Calculated properties

DFT (PBEsol) predicts that MoSeO₄ in P2/m, No. 10 (7.5 GPa) has a unit cell dimension a of 4.542 Å, a b of 3.205 Å, a lattice parameter c of 4.542 Å, a density ρ of 5.998 g/cm3 and an average nearest-neighbor distance ⟨d_NN⟩ of 1.953 Å. DFT (PBE) gives SnGeSi in Cm (-1.6% biaxial strain in the (001) plane) a total energy per atom referenced to zero strain of 5.204 meV/atom and a ⟨σ_∥⟩ (tension positive) of -1.955 GPa. GFN1-xTB (tight binding) predicts that HfSi₄C₅ in R3m, No. 160 has a CBM effective mass of 3.98 m_e. r2SCAN meta-GGA gives HfTiRu₂O₈ in P2/m, No. 10 (-1.2% uniaxial strain parallel to [100]) a total energy per atom referenced to zero strain of 0.674 meV/atom and a longitudinal stress in uniaxial tension (+) or compression (−) of -1.458 GPa. DFT-LDA predicts that Sc₂InGaO₆ in R3, No. 146 has a V/N of 11.1 Å³/atom. LAK gives Hf₂ZrTiO₈ in C222, No. 21 (remark: doubtful: it includes the strain energy of another functional's geometry) an E_f of -3.76 eV per atom. DFT (PBE) predicts that Ge₄Te₃Se in Pm-3m, No. 221 has a V/N of 25.9 Å³/atom. RPBE gives AgCrSeTe in R3m (at 4 GPa) a DOS near E_F (about ±0.2 eV) of 0.335 states/eV per atom, a Fermi-surface average of v_F of 3.880 10⁵ m/s, a spin polarisation near the Fermi level of 96.28 % and a maximum local spin moment of 3.217 Bohr magnetons. HSE06 hybrid DFT predicts that VCuI2H in P2/m (on the lattice of VCuI2F) has a maximum local spin moment of 2.099 Bohr magnetons. PET-OMat-S (machine-learned potential) gives TaHfS₂Se₂ in P3m1, No. 156 (remark: doubtful: it includes the strain energy of another functional's geometry) an E_f of -1.06 eV per atom. MACE-MPA-0 (machine-learned potential) predicts that InGaAl₃N₅ in R3m, No. 160 ((0001)-plane biaxial strain: +2%) has a total energy per atom referenced to zero strain of 11.43 meV/atom and a ⟨σ_∥⟩ (tension positive) of 7.585 GPa. DFT (PBEsol) predicts that Sn7Si9 in R3m has an E_f of 0.15 eV per atom.